DFT results

1. Sc2Cr3O12 [Ia-3d]: r²SCAN, quasi-harmonic to first order r2SCAN-calculated mean Grüneisen constant at 300 K 0.35, αV BT (300 K, r²SCAN) 0.70 MPa/K